orthorhombic TlCdHfF<sub>7</sub> (space group Cmcm) by DFT-r2SCAN -> heat of formation -3.21 eV per atom
NdNi2As2 (space group P4/nmm) by DFT (LDA) -> heat of formation -0.90 eV per atom
cubic TiPtIn (space group F-43m) by r2SCAN+rVV10 -> heat of formation -0.65 eV per atom
trigonal ScTi<sub>10</sub>As<sub>12</sub> (space group P3m1) by DFT-r2SCAN -> heat of formation -1.03 eV per atom
Zr3N4 (space group P21/m) by DFT-r2SCAN -> heat of formation -1.73 eV per atom
rhombohedral CoAlO<sub>3</sub> (space group R3c), without spin polarization by DFT-r2SCAN -> heat of formation -2.31 eV per atom
rhombohedral thallium hexafluoroantimonate (space group R-3) by r2SCAN+rVV10 -> heat of formation -2.50 eV per atom
barite-type strontium fluoroberyllate by DFT-r2SCAN -> heat of formation -3.92 eV per atom
orthorhombic TbAsS (space group Pnma) by DFT-r2SCAN -> heat of formation -1.82 eV per atom
rhombohedral NaVF<sub>6</sub> (space group R-3) by DFT-r2SCAN -> heat of formation -3.03 eV per atom
orthorhombic Rb<sub>3</sub>TlNb<sub>4</sub>N<sub>8</sub> (space group P2<sub>1</sub>2<sub>1</sub>2<sub>1</sub>) by DFT-r2SCAN -> heat of formation -0.90 eV per atom
orthorhombic LuZrPd<sub>2</sub> (space group Pmmn) by DFT-r2SCAN -> heat of formation -0.80 eV per atom
trigonal RbLaPt<sub>4</sub> (space group P-3m1) by r2SCAN+rVV10 -> heat of formation -0.63 eV per atom
orthorhombic InAlSiS<sub>4</sub> (space group I222) by DFT-r2SCAN -> heat of formation -0.89 eV per atom
DyCoGa4Si (space group P4/mmm) by DFT-r2SCAN -> heat of formation -0.37 eV per atom
orthorhombic Er<sub>2</sub>Ni<sub>2</sub>Pb (space group Cmmm) by DFT-r2SCAN -> heat of formation -0.56 eV per atom